DFT results

r2SCAN gives PtBaSb(101̄1) (space group P6̄m2) a γ_surf of 0.6 J m-2.
r2SCAN gives Zn₄Ba₄Ge₁₉(211) (space group I4̄2m) a γ_surf of 0.7 J m-2.
r²SCAN+rVV10 gives the (111) surface of MgGa2I8 (space group C2/m) a γ_surf of 0.1 J m-2.
PBEsol predicts that the (10-14) surface of LaThB4C2 (space group R-3m) has a γ_surf of 1.6 J m-2.
r2SCAN predicts that PtLa₂C(041) (space group Cmcm) has a γ_surf of 0.8 J m-2.
r2SCAN predicts that In₂Tl₂PtPd₂NiBa₂(111̄) (space group Pm) (no spin) has a γ_surf of 0.7 J m-2.
r2SCAN predicts that Ta₃LiO₈(102) (space group P2₁/c) has a γ_surf of 1.1 J m-2.
r2SCAN gives Ca₂Li₃PN₄(001) (space group P2₁/m) a γ_surf of 1.1 J m-2.
r2SCAN gives In₂ZnSe₂S₂(331) (space group F4̄3m) (remark: may be polar) a γ_surf of 0.5 J m-2.
r2SCAN predicts that LaSiAsO₆(202̄1) (space group P312) has a γ_surf of 1.1 J m-2.
r2SCAN predicts that the (100) surface of SnSi2O6 (space group C2/c) has a γ_surf of 1.1 J m-2.
r2SCAN predicts that Tc₂TaHf(211) (space group Fm3̄m) has a γ_surf of 3.0 J m-2.
r2SCAN predicts that the (11-20) surface of CoOs3Si4 (space group R3) has a γ_surf of 2.0 J m-2.
r²SCAN+rVV10 gives Rb₄AsBr₃(401̄) (space group P2₁) a γ_surf of 0.2 J m-2.
r2SCAN gives BiTa₂(001) (space group P4/nmm) a γ_surf of 0.1 J m-2.
r2SCAN gives La₃Li₃Sb₄(110) (space group I4̄3d) a γ_surf of 0.6 J m-2.
r²SCAN+rVV10 predicts that Ga₃₇As₃₄(101̄0) (space group P3) has a γ_surf of 0.8 J m-2.
r2SCAN predicts that the (110) surface of BeTe (space group F-43m) has a γ_surf of 0.5 J m-2.
r2SCAN gives NiAs-type SnIr(213̄0) a γ_surf of 1.6 J m-2.
r2SCAN gives the (211) surface of Cs2TiI6 (space group Fm-3m) a γ_surf of 0.1 J m-2.
r2SCAN gives Ga₂Zr₆C(011) (space group P2₁/c) a γ_surf of 1.6 J m-2.
r²SCAN+rVV10 gives the (110) surface of BaSr4Te5 (space group I4/mmm) a γ_surf of 0.4 J m-2.
r2SCAN predicts that Na₃LaO₆(100) (space group P2₁3) (remark: may be polar) has a γ_surf of 0.6 J m-2.
r2SCAN predicts that the (121) surface of LiTiSiO4 (space group Pnma) has a γ_surf of 1.1 J m-2.
r2SCAN gives the (01-12) surface of Ba3Ir2O9 (space group R-3c) a γ_surf of 0.5 J m-2.
r²SCAN+rVV10 predicts that the (11-20) surface of BaSiF6 (space group R-3m) has a γ_surf of 0.5 J m-2.
r2SCAN gives Zn₈N₃H₈O₂F₁₁(101) (space group Pm) a γ_surf of 0.3 J m-2.
r2SCAN gives Cu₃Mg(101̄1) (space group R3̄m) a γ_surf of 1.4 J m-2.
r2SCAN gives Ga₃PtNi₂(103) (space group P2₁2₁2₁) (no spin) a γ_surf of 1.5 J m-2.
r²SCAN+rVV10 predicts that La₃NTe₃(010) (space group C2/m) has a γ_surf of 0.7 J m-2.
r2SCAN predicts that Ga₂AuLiO₄(011̄4) (space group P3̄m1) has a γ_surf of 1.1 J m-2.
r2SCAN gives ZnIrY(210) (space group Pnma) a γ_surf of 1.3 J m-2.